First-principles data

We ran r2SCAN+rVV10 on YH2(110) on top of As2Te3(001) (remark: this method failed a lab check: work of separation) and found that its interface separation energy is 1.67 J m⁻². We ran a dielectric-dependent hybrid+SOC on the NaNbO3/LaxY1−xGaO3 (x = 0.5) interface grown on La0.5Y0.5GaO3(001) (remark: this method failed a lab check: barrier for electrons) and found that its ΔE_c (La0.5Y0.5GaO3 relative to NaNbO3) is 2.642 eV. We ran r²SCAN on TiNi3 on Si(001) and found that its interfacial energy is 0.29 J m⁻². When Ru(0001) on C-ended MoC(0001) (tungsten carbide structure) is calculated with r2SCAN+rVV10, the work of interfacial separation per unit area is 6.78 J m⁻², the work of adhesion (limited to the metal's work of cohesion) is 6.48 J m⁻², the contact angle is 0 ° and the film–substrate separation is 1.37 Å. When ZrN(100) on top of Li3Sb(100) is calculated with r2SCAN+rVV10 (remark: this method failed a lab check: work of separation), the interface separation energy is 1.29 J m⁻². We ran r²SCAN on NiSi(001) contact to Si(001) with carbon substituted for silicon at the interface (1.12×10¹⁴ cm⁻²) (remark: another sort of site lies lower; the contact is strongly strained; an idealized interface; this method failed its lab check) and found that its E_seg (from bulk Si) is -0.95 eV, its energy to transfer the dopant from the NiSi interior to the interface is -3.10 eV and its impurity energy in bulk NiSi relative to bulk silicon is 2.15 eV. When the TiPt3–Ge(110) interface is calculated with r²SCAN, the interfacial energy is 0.49 J m⁻². When TiN(111)/4H-SiC(0001) interface with interstitial hydrogen (3.05×10¹⁴ cm⁻²) is calculated with HSE (remark: the cell has a built-in field; an idealized interface; the same calculation in r2SCAN failed its lab check on Si and Ge), the electron injection barrier at the contact is 1.39 eV and the Φ_Bp is 1.74 eV. When Pt(111) on top of KNdTe2(10-14) is calculated with r2SCAN+rVV10, the d_min (film–substrate) is 2.66 Å and the interface dipole potential step ΔV is 2.03 eV. When La2Zr2O7(110) on top of InNbO4(110) is calculated with r2SCAN+rVV10, the interface separation energy is 1.58 J m⁻², the d_min (film–substrate) is 2.09 Å and the interface dipole potential step ΔV is -1.14 eV. We ran HSE06+SOC on In0.625Al0.375As0.625Sb0.375/InAs0.75P0.25 on GaSb(001) and found that its ΔE_c (InAs0.75P0.25 relative to In0.625Al0.375As0.625Sb0.375) is -0.512 eV, its ΔE_v (In0.625Al0.375As0.625Sb0.375 relative to InAs0.75P0.25) is 0.172 eV, its calculated band gap E_g of In0.625Al0.375As0.625Sb0.375 is 0.775 eV and its calculated band gap E_g of InAs0.75P0.25 is 0.435 eV. We ran r2SCAN with hybrid band edges on amorphous Dy0.6Ga0.4O1.5 on Si (remark: a learned potential made the glass; this method failed its lab check; 4f levels left out) and found that its conduction band discontinuity (Dy0.6Ga0.4O1.5 relative to Si) is 1.11 eV and its valence band discontinuity (barrier for holes) is 3.107 eV. We ran r2SCAN+rVV10 with HSE06 band edges on Ru(0001) on Ta3N5(110) (pseudobrookite structure) and found that its Schottky barrier Φ_n is 0.49 eV. We ran r2SCAN with hybrid band edges on the amorphous Ge0.6Mg0.4O1.6/GaN interface (remark: a learned potential made the glass; this method failed a lab check: barrier for electrons) and found that its conduction band discontinuity (Ge0.6Mg0.4O1.6 relative to GaN) is 1.127 eV. We ran HSE06+SOC on the Si1−xGex (x = 0.90625)/MgS interface grown on Ge(110) and found that its ΔE_v (Si0.09375Ge0.90625 relative to MgS) is 3.308 eV, its calculated band gap E_g of Si0.09375Ge0.90625 is 0.749 eV and its calculated band gap E_g of MgS is 4.534 eV. We ran r2SCAN+rVV10 on P42/mnm RuO2(110) on Pm-3m HoTl(110) and found that its interface separation energy is 3.88 J m⁻², its d_min (film–substrate) is 2.08 Å and its contact potential across the interface is 1.66 eV. We ran r2SCAN+rVV10 on LaGaO3(100) on top of SrTa2O6(100) and found that its interface separation energy is 2.73 J m⁻², its d_min (film–substrate) is 2.02 Å and its interface dipole potential step ΔV is 0.18 eV. We ran HSE06+SOC on the MgSe/MgS1−xTex (x = 0.4375) interface grown on InP(001) and found that its ΔE_c (MgS0.5625Te0.4375 relative to MgSe) is 0.235 eV, its ΔE_v (MgSe relative to MgS0.5625Te0.4375) is -1.003 eV, its calculated band gap E_g of MgSe is 3.524 eV and its calculated band gap E_g of MgS0.5625Te0.4375 is 2.755 eV. When AlAs(111)A deposited on AlP(111)B, lattice match 3 is calculated with r2SCAN+rVV10 with dielectric-dependent hybrid r2SCAN band edges (remark: not checked against measurements), the ΔE_v (AlAs relative to AlP) is 0.67 eV and the ΔE_c (AlAs relative to AlP) is 0.36 eV. We ran r2SCAN with HSE06 band edges on Au on GaP(001) (remark: this method failed a lab check: a barrier's change between two contacts on one III–V crystal; this method failed a lab check: a barrier's change between two nitrides or other such compounds on Si or Ge) and found that its Schottky barrier Φ_n is 1.35 eV and its Schottky barrier Φ_p is 0.88 eV. Experimentally, Au on GaP has a Schottky barrier for electrons of 1.3 eV (300 K, n-type; average where reported values spread) and a Schottky barrier for holes of 0.715 eV (p-type, photoemission threshold). We ran r2SCAN+rVV10 on F-43m AlP(110) on P-4m2 Ga2AsP(100) [zincblende (110)], fit 3 and found that its interface separation work (W_sep) is 1.24 J m⁻², its closest approach of atoms across the junction is 2.24 Å and its interfacial dipole shift is -0.04 eV. We ran r2SCAN+rVV10 with HSE06 band edges on Ir(001) on a HfGeO4(112) substrate and found that its Schottky barrier Φ_n is 3.02 eV. When the RhIn–GaSb(001) interface is calculated with r2SCAN with HSE06 band edges (remark: this method failed its lab check), the Schottky barrier Φ_n is 0.39 eV and the Schottky barrier Φ_p is 0.14 eV. We ran r2SCAN+rVV10 on Rb2TeCl6(110) on top of P2O5(100) and found that its interface separation energy is 0.21 J m⁻², its d_min (film–substrate) is 2.95 Å and its interface dipole potential step ΔV is -0.13 eV.